Calculated properties

Formula; Space group; System; Functional; Result
Cd₄HfGeO₈; C2/m; -; SevenNet-l3i5 (machine-learned potential); "shear modulus (Hill average) 38.53 GPa; Young's modulus (Hill average) 104.7 GPa; Poisson's ratio (Hill average) 0.359; longitudinal speed of sound in a polycrystal 4.994 km/s; transverse speed of sound in a polycrystal 2.341 km/s; elastic Debye temperature 325.7 K"
Cs₃Au₂I; C2/m; C2/m order; HSE06 hybrid DFT; volume 54.8 Å³ per atom
Mg₂Zn₃S₂Te₃; R3m; -2% uniaxial strain along [1-100]; r2SCAN meta-GGA; theoretical band gap 1.04 eV
Mn₂CoNi₃; Cmmm; -; DFT (PBEsol); magnetic moment 1.35 μB per atom